Within PBEsol (partly with r2SCAN force constants) + T-matrix and Boltzmann transport, a substitutional Pd impurity at the Ga site in wurtzite GaN (space group P6_3mc, hexagonal) (charge state 0, 3 unpaired spins, defect concentration 1e20 cm⁻³) (remark: the same calculation in r2SCAN missed its lab check; leaves out scattering by the defect's spin or reorientation) is found to have a mode-averaged phonon-defect scattering rate at 1 THz with only the interatomic force constants (IFCs) perturbed of 0.042 ns⁻¹, a mode-averaged phonon-defect scattering rate at 1.5 THz with only the interatomic force constants (IFCs) perturbed of 0.25 ns⁻¹, a mode-averaged phonon-defect scattering rate at 2 THz with only the interatomic force constants (IFCs) perturbed of 1.0 ns⁻¹, a mode-averaged phonon-defect scattering rate at 3 THz with only the interatomic force constants (IFCs) perturbed of 26 ns⁻¹, a mode-averaged phonon-defect scattering rate at 4 THz with only the interatomic force constants (IFCs) perturbed of 71 ns⁻¹ and a mode-averaged phonon-defect scattering rate at 6 THz with only the interatomic force constants (IFCs) perturbed of 44 ns⁻¹.